| Formula | Space group | System | Theory | Remark | Magnetic moment per atom [μB/atom] | measured |
|---|---|---|---|---|---|---|
| FeBiO4 | #65 | - | HISS | - | 0.8 | - |
| Heusler Co2MnGa | #225 | +2% biaxial strain in the (111) plane, other dimensions held | WC | - | 1.0 | unstrained Co2MnGa (L21, Fm-3m): saturation moment per atom = 1.01 μB (spontaneous magnetisation at 4.2 or 5 K) |
| Rb2VMnF6 | #225 | - | HSE06 | - | 0.2 | - |
| TiCo2In | #225 | - | GGA-PBEsol | - | 0.3 | - |
| Zn3Pt6CoNi2 | #12 | on the lattice of Mg3Pt6CoNi2 | PBEsol+SOC | - | 0.3 | - |
| FeNi2S4 | #12 | - | HSE06 | doubtful | 0.3 | - |
| NiPtGe | #216 | on the lattice of PdPtGe | r²SCAN | - | 0.1 | - |
| CoNi3Al2 | #10 | - | r²SCAN | - | 0.4 | - |
| Mn3FeAl4 | P4/mmm | +3% biaxial strain in the (110) plane, other dimensions held | r²SCAN | doubtful: the cell isn't fully relaxed | 1.4 | - |
| Fe2CoPd | #65 | - | PBEsol+SOC | - | 1.8 | - |
| MoVTe4 | #187 | -4.5% uniaxial strain along [1-100], other dimensions held | optB88-vdW | - | 0.2 | - |
| Fe7Al2 | #164 | - | optB88-vdW | - | 1.6 | - |